Simulation summary

Crystal & Symmetry & Case & Method & Remark & Result \\
\hline
zinc succinate (ZnH$_{4}$C$_{4}$O$_{4}$) & C2/c & conduction-band electrons & r2SCAN + SOC & - & thermopower at 300 K for a doping level of 1e+18 cm⁻³ -729 μV/K; thermopower at 300 K for a doping level of 1e+19 cm⁻³ -531 μV/K; thermopower at 300 K for a doping level of 1e+20 cm⁻³ -334 μV/K; thermopower at 300 K for a doping level of 1e+21 cm⁻³ -150 μV/K \\
Sc$_{2}$Rh$_{5}$GeB$_{2}$ & P4/mbm & holes & r2SCAN + SOC & The undoped crystal's own electrons and holes change the coefficient by 10 μV/K or more up to 10²¹ per cm³ at 300 K, up to 10²¹ at 600 K and up to 10²¹ at 900 K, and the second set's often at heavier doping and lower temperature too. Those values, of which some even have their sign reversed, hang on the overlap, and on giving electrons and holes the same relaxation time. r2SCAN can close a real gap. HSE06 gives these bands no gap & thermopower at 300 K for a doping level of 1e+18 cm⁻³ -13 μV/K; thermopower at 300 K for a doping level of 1e+19 cm⁻³ -13 μV/K; thermopower at 300 K for a doping level of 1e+20 cm⁻³ -13 μV/K; thermopower at 300 K for a doping level of 1e+21 cm⁻³ -13 μV/K \\
BaSr$_{5}$S$_{6}$ & C2/m & holes & r2SCAN + SOC & - & thermopower at 300 K for a doping level of 1e+18 cm⁻³ 553 μV/K; thermopower at 300 K for a doping level of 1e+19 cm⁻³ 357 μV/K; thermopower at 300 K for a doping level of 1e+20 cm⁻³ 178 μV/K; thermopower at 300 K for a doping level of 1e+21 cm⁻³ 77 μV/K \\
NaTl-type NaIn & - & holes & HSE06 + SOC & - & thermopower at 300 K for a doping level of 1e+18 cm⁻³ -14 μV/K; thermopower at 300 K for a doping level of 1e+19 cm⁻³ -14 μV/K; thermopower at 300 K for a doping level of 1e+20 cm⁻³ -13 μV/K; thermopower at 300 K for a doping level of 1e+21 cm⁻³ 6 μV/K \\
barium orthothiosilicate (Ba$_{2}$SiS$_{4}$) & Pnma & holes & r2SCAN + SOC & - & thermopower at 300 K for a doping level of 1e+18 cm⁻³ 676 μV/K; thermopower at 300 K for a doping level of 1e+19 cm⁻³ 478 μV/K; thermopower at 300 K for a doping level of 1e+20 cm⁻³ 282 μV/K; thermopower at 300 K for a doping level of 1e+21 cm⁻³ 103 μV/K \\
MgGa$_{2}$GeN$_{4}$ & I$\bar{4}$2m & holes & HSE06 + SOC & - & thermopower at 300 K for a doping level of 1e+18 cm⁻³ 620 μV/K; thermopower at 300 K for a doping level of 1e+19 cm⁻³ 424 μV/K; thermopower at 300 K for a doping level of 1e+20 cm⁻³ 244 μV/K; thermopower at 300 K for a doping level of 1e+21 cm⁻³ 100 μV/K \\
Hf$_{2}$TiNi$_{2}$Pd$_{2}$As$_{4}$ & Pm & conduction-band electrons & HSE06 + SOC & - & thermopower at 300 K for a doping level of 1e+18 cm⁻³ 0 μV/K; thermopower at 300 K for a doping level of 1e+19 cm⁻³ -1 μV/K; thermopower at 300 K for a doping level of 1e+20 cm⁻³ -9 μV/K; thermopower at 300 K for a doping level of 1e+21 cm⁻³ -30 μV/K \\
Sb2TeSe2 & R3m & electrons & HSE06 + SOC & - & thermopower at 300 K for a doping level of 1e+18 cm⁻³ -292 μV/K; thermopower at 300 K for a doping level of 1e+19 cm⁻³ -116 μV/K; thermopower at 300 K for a doping level of 1e+20 cm⁻³ -48 μV/K \\